| Crystal | Space group | Theory | Remark | E$_{f}$ [eV per atom] |
|---|---|---|---|---|
| Ba2 Pd1 Se1 | R$\bar{3}$m | r2SCAN | - | -1.39 |
| Ag4 Cd1 La5 | P4/mmm | PBEsol | - | -0.24 |
| Sn1 Zr2 | I4/mmm | OFR2 | - | -0.52 |
| RuPt2AgIr4 | R-3m | r2SCAN | - | 0.50 |
| Cl1 Co1 Te1 | P2$_{1}$/m | LDA | doubtful: it includes the strain energy of another functional's geometry | -0.46 |
| Ir6 Mo1 Ta1 | P$\bar{6}$m2 | r2SCAN | - | -0.55 |
| Hf3 Se4 Te2 | C2/m | vdW-DF-cx | doubtful: it includes the strain energy of another functional's geometry | -1.20 |
| Co1 Ni4 Si3 Y2 | P$\bar{4}$m2 | mBEEF | doubtful: it includes the strain energy of another functional's geometry | -0.71 |